Simulation summary

AM05 run on Al2GaN2P (P2_1) (remark: doubtful) finished: directional harmonic mean hole mass ⟨1/m_h*⟩⁻¹ = 0.506 m_0
DFT (PBEsol) run on Ru3TaSc2Si3 (Amm2) finished: cell volume per atom = 14.9 Å³ per atom
HSE12s run on MoN (P63/mmc), +1% uniaxial strain along [0001] finished: D(E) averaged from about 0.2 eV below to about 0.2 eV above E_F = 0.270 states/eV per atom, energy difference ΔE with respect to the unstrained lattice = 2.172 meV atom⁻¹, applied uniaxial stress (σ > 0 for tension) = 7.514 GPa
DFT (r2SCAN) run on CdPb5Se6 (C2/m) (remark: doubtful) finished: mean electronic dielectric constant ε_∞ = 15.31, long-wavelength index of refraction (isotropic average) = 3.913